PET-OMAD-S (machine-learned potential) run on PdAl2 (Fm-3m) finished: G_Hill = 44.62 GPa, Young's modulus E in the Hill approximation = 119.3 GPa, C11 = 170.7 GPa, C12 = 97.45 GPa, C44 = 50.93 GPa, Hill-averaged Poisson ratio = 0.337
HSE06+D3 run on B2Cl3I3 (Pm), external pressure of 1.5 GPa finished: theoretical minimum direct energy gap = 4.011 eV
rVV10 run on Mg2Hg2SSe3 (P3m1) finished: mean atomic volume = 28.1 Å^3/atom
MACE-MPA-0 (machine-learned potential) run on Cu2ZnY2Se5 (Cm) finished: formation energy per atom = -0.94 eV atom⁻¹
MACE-MPA-0 (machine-learned potential) run on TiVCo2Sb2 (P-4m2) finished: mean atomic volume = 16.6 Å^3/atom
GGA-PBEsol run on spinel ZnGa2O4 (Fd-3m) finished: lowest ω_opt(Γ) (< 0 if imaginary) = 127.1 cm^-1, orientation-averaged phonon thermal conductivity at 300 K = 23.03 W m⁻¹ K⁻¹, isotopically pure lattice thermal conductivity κ_pure at 300 K, averaged over x, y and z = 23.39 W m⁻¹ K⁻¹ [measured: thermal conductivity = 22.1 W/(m K) (spinel, single crystal, 298 K)]
DFT-LDA run on Co2Sn3 (P-3m1) finished: C33 = 209.6 GPa, C44 = 60.81 GPa, Hill-averaged Poisson ratio = 0.349, aggregate compressional wave velocity VP = 4.382 km s⁻¹, isotropic aggregate VS = 2.110 km s⁻¹, Debye temperature from elastic constants = 275.3 K
PBEsol+D3 run on antiperovskite Sr3SnO (Pm-3m), +1.6% uniaxial strain parallel to [001] (remark: without LO-TO splitting) finished: top zone-centre optical mode = 276 cm^-1